DFT results

According to DFT-PBE, the (100) surface of ZrCuSiAs [P4/nmm] (3.6 Å film) has a density of states within about 0.2 eV of the Fermi level of 0.674 states/eV per atom.
According to DFT (LDA), a (001) film of In (about 11 Å thick, with Al for the outermost In) (remark: doubtful: the k-mesh, or the interpolation on it, may be too coarse) has a density of states within about 0.2 eV of the Fermi level of 0.459 states/eV per atom.